HSE06 predicts that BaPdP (P63/mmc) (on the lattice of BaCuP) has a calculated band gap of 0.0 eV.
r²SCAN predicts that Al7P3As3Sb (R3m) has a softest optical mode frequency at q = 0 (negative if unstable) of 42.54 cm^-1, an average lattice thermal conductivity at 300 K of 36.90 W m-1 K-1, a phonon thermal conductivity κ_ph in the plane normal to c at 300 K of 46.19 W m-1 K-1, a lattice contribution to the c-axis thermal conductivity at 300 K of 18.31 W m-1 K-1 and a mean phonon thermal conductivity κ_ph at 300 K, excluding phonon-isotope scattering of 37.16 W m-1 K-1.
SOGGA11 gives PbSn3S4 (Cmmm, no. 65) a volume per atom of 24 A^3/atom.
PBEsol+DMFT predicts that Ba2ZrNbO6 (Fm-3m, no. 225) has a largest local d moment surviving at long times in the paramagnet of 0.279 Bohr magnetons, a maximum instantaneous local moment of a d shell of 1.461 Bohr magnetons and a quasi-particle mass in units of the bare band mass of 1.270.
PET-OMAD-S (machine-learned potential) predicts that hexagonal Sc3In (P63/mmc) (remark: without LO-TO splitting) has a highest phonon wavenumber at q = 0 (without LO–TO splitting) of 234 cm^-1.
r²SCAN predicts that Ta2NbN3 (P-62c, no. 190) has a volume per atom of 11 A^3/atom.
r2SCAN+rVV10 predicts that Hf6N2O (P-31m) has a ΔH_f of -1.6 eV per atom.
HSE06 gives Ga5PAs3Sb (R3m, no. 160) (+0.75% uniaxial strain parallel to [11-20]) a calculated band gap of 0.4 eV.
GGA-PBEsol predicts that TaWRu4Pt2 (C2/m, no. 12) (remark: without LO-TO splitting) has a highest phonon wavenumber at q = 0 (without LO–TO splitting) of 256 cm^-1.
vdW-DF predicts that B2ClBr5 (Pm) has an electron effective mass of 3.44 m_e.
r²SCAN gives InB3N4 (Cm, no. 8) (biaxial ε_∥ = +1%, (001) plane) a maximum distance from N to its first-shell neighbors of 1.616 Å and a strain along the (001) plane normal of -0.761 %.
PET-MAD-S 1.6 (machine-learned potential) gives Ta3In (P4/mmm, no. 123) (biaxial ε_∥ = -2.4%, (100) plane) a volume per atom of 18 A^3/atom.